amorphous InGaZnO4 generated with a cooling rate of 270 K/ps, Zn atom (bonded to 4 O and 1 H; to 5 O without the defect; 1.70 Å from the defect) at an O vacancy holding two H (charge +2; as one H on metal and a hydroxyl; the missing O was bonded to 2 In and 2 Zn; nearest metals Zn at 1.7 Å, Zn at 1.9 Å, In at 2.9 Å, In at 3.4 Å and Ga at 3.5 Å)
functional: HSE06 on r2SCAN geometries
remark: such values missed their lab check; a learned potential made the glass; includes a lasting rearrangement of the glass
⁶⁷Zn quadrupolar coupling constant C_Q: -14.4 MHz